Computed values

formula	symmetry	case	method	remark	result
YAG (Y3Al5O12)	Ia-3d	In on Y's site	r2SCAN	-	Bader charge of the In atom (defect charge 0) 2.00 e
amorphous indium gallium oxide (1:1 In:Ga) with one O replaced by N	-	at an O site originally bonded to Ga at 1.84 Å, Ga at 1.84 Å, In at 2.18 Å	HSE06	a learned potential made the glass; not checked against measurements, and a related check on crystals missed; a single hole may be bound too weakly; one site in one model	transition level below conduction band (0/-1) 0.38 eV; transition level above valence band (0/-1) 2.42 eV
NiSi	Pnma	freestanding 0.84-nm-thick (001)-oriented thin film, 12 atomic layers, both faces Si-terminated and cut 0.59 Å above the next Ni layer, 300 K, current along [100]	RPBE on rescaled r²SCAN geometries	not checked against measurements; a slightly lower magnetic state may exist	ballistic conductance per width 5.59 G₀/nm; ballistic conductance per cross-sectional area 0.510 ×10¹⁵ S/m²; ratio to the bulk's ballistic conductance per area 0.800; ratio to the bulk's conductivity (at the same constant relaxation time) 0.407
amorphous mixed oxide of indium, gallium and zinc in the atomic proportions 1:4:1	-	Ga atom (bonded to 4 O; 3.88 Å from the defect) at interstitial H (charge +1; as a hydroxyl; nearest metals In at 2.5 Å, In at 2.7 Å, Ga at 3.0 Å, In at 3.2 Å and In at 3.3 Å)	r2SCAN	such values missed their lab check; a learned potential made the glass	quadrupole coupling C_Q of ⁷¹Ga -18.0 MHz; field-gradient asymmetry η 0.68